DFT results

formula, space group, method, result
Ag3Ga, #187, r2SCAN, nearest-neighbour Ag–Ga distance 2.79 Å; d_NN(Ag–Ag) 2.91 Å
La8In2Sn, Immm, r2SCAN, nearest-neighbour La–In distance 3.38 Å; d_NN(La–La) 3.39 Å; nearest-neighbour La–Sn distance 3.44 Å
BaHo2S4, #62, r2SCAN+rVV10, nearest-neighbour Ho–S distance 2.68 Å; nearest-neighbour Ba–S distance 3.17 Å
InHfTe2, #160, r2SCAN+rVV10, nearest-neighbour Hf–Te distance 2.88 Å; nearest-neighbour In–Te distance 3.37 Å
C18H24O2, #2, r2SCAN+rVV10, nearest-neighbour C–H distance 1.08 Å; nearest-neighbour C–O distance 1.35 Å; d_NN(C–C) 1.37 Å
Ca3Mg2In2, #71, r2SCAN, d_NN(Mg–Mg) 2.94 Å; nearest-neighbour Mg–In distance 2.96 Å; nearest-neighbour Ca–Mg distance 3.34 Å
C24H24N10O2Pd, P-1, r2SCAN+rVV10, nearest-neighbour O–H distance 0.98 Å; nearest-neighbour N–H distance 1.02 Å; nearest-neighbour C–H distance 1.08 Å; nearest-neighbour C–N distance 1.31 Å; d_NN(C–C) 1.39 Å; nearest-neighbour Pd–N distance 1.98 Å
Cu2Au5Zn2, #12, r2SCAN, nearest-neighbour Au–Zn distance 2.59 Å; nearest-neighbour Cu–Au distance 2.61 Å
Tb2Ni2Sn, Immm, r2SCAN, d_NN(Ni–Ni) 2.37 Å; nearest-neighbour Ni–Sn distance 2.68 Å; nearest-neighbour Tb–Ni distance 2.95 Å
CaRh3GaGe, #187, r2SCAN, nearest-neighbour Rh–Ge distance 2.46 Å; nearest-neighbour Rh–Ga distance 2.47 Å; nearest-neighbour Ca–Ge distance 3.26 Å
Zr5Ge3, #140, r2SCAN, d_NN(Ge–Ge) 2.72 Å; nearest-neighbour Zr–Ge distance 2.76 Å
dhcp Sm, -, r2SCAN, d_NN(Sm–Sm) 3.61 Å
SrCaPtAl, #160, r2SCAN+rVV10, nearest-neighbour Pt–Al distance 2.48 Å; nearest-neighbour Ca–Al distance 3.14 Å; nearest-neighbour Sr–Pt distance 3.30 Å
cubic perovskite BaRuO3, -, r2SCAN, nearest-neighbour Ru–O distance 2.01 Å; nearest-neighbour Ba–O distance 2.84 Å
Y3NS3, #14, r2SCAN, nearest-neighbour Y–N distance 2.17 Å; nearest-neighbour Y–S distance 2.67 Å
BaCu4Al2, #140, r2SCAN, d_NN(Cu–Cu) 2.43 Å; nearest-neighbour Cu–Al distance 2.55 Å; nearest-neighbour Ba–Cu distance 3.17 Å
LiLaOTe, P4/nmm, r2SCAN, nearest-neighbour La–O distance 2.41 Å; nearest-neighbour Li–Te distance 2.75 Å
AlB2, P6/mmm, r2SCAN, d_NN(B–B) 1.73 Å; nearest-neighbour Al–B distance 2.38 Å
Y2NiSn2, #12, r2SCAN, nearest-neighbour Ni–Sn distance 2.54 Å; nearest-neighbour Y–Sn distance 3.08 Å
H2SI2, #14, r2SCAN+rVV10, nearest-neighbour H–S distance 1.35 Å; nearest-neighbour H–I distance 2.71 Å; nearest-neighbour S–I distance 2.81 Å
Ti4CN2, #63, r2SCAN, nearest-neighbour Ti–N distance 2.04 Å; nearest-neighbour Ti–C distance 2.12 Å
Ba2CaUS6, #14, r2SCAN+rVV10, nearest-neighbour U–S distance 2.53 Å; nearest-neighbour Ca–S distance 2.74 Å; nearest-neighbour Ba–S distance 3.15 Å
Ni3Rh2Pt3, #71, r2SCAN, nearest-neighbour Ni–Rh distance 2.63 Å; nearest-neighbour Ni–Pt distance 2.64 Å
Sc3PtCu2, P-3m1, r2SCAN, nearest-neighbour Sc–Cu distance 2.75 Å; nearest-neighbour Sc–Pt distance 2.80 Å
NiSiAsP2, #8, r2SCAN, nearest-neighbour Ni–P distance 2.26 Å; nearest-neighbour Ni–Si distance 2.28 Å; nearest-neighbour Si–P distance 2.29 Å; nearest-neighbour As–P distance 2.36 Å
Sc4HfRh5, #123, r2SCAN, nearest-neighbour Sc–Rh distance 2.76 Å; nearest-neighbour Hf–Rh distance 2.77 Å
CuAlF5, #71, r2SCAN, nearest-neighbour Al–F distance 1.77 Å; nearest-neighbour Cu–F distance 1.84 Å
K2GaF5, #12, r2SCAN, nearest-neighbour Ga–F distance 1.86 Å; nearest-neighbour K–F distance 2.62 Å
MgTlSb, #62, r2SCAN+rVV10, nearest-neighbour Mg–Sb distance 2.86 Å; nearest-neighbour Tl–Sb distance 3.34 Å
MoMn5Co6, #71, r2SCAN, nearest-neighbour Mo–Co distance 2.48 Å; nearest-neighbour Mn–Co distance 2.49 Å
Ba4Fe3O10, #64, r2SCAN+U, nearest-neighbour Fe–O distance 1.81 Å; nearest-neighbour Ba–O distance 2.62 Å
La8IrCu2, #12, r2SCAN, nearest-neighbour La–Cu distance 2.84 Å; nearest-neighbour La–Ir distance 3.04 Å